Computed values

Q: What does LDA give for the (10-10) surface of hexagonal diamond Si [P63/mmc] (13.3 Å film, hydrogen-capped)?
A: The electron affinity is 3.77 eV.